DFT results

## 3R beta-CuSCN (R3m), F$_{S}$
r2SCAN with HSE06 band edges results
remark: further charges may be stable
free-to-bound emission linewidth at 300 K (electron capture in charge state 0): 0.43 eV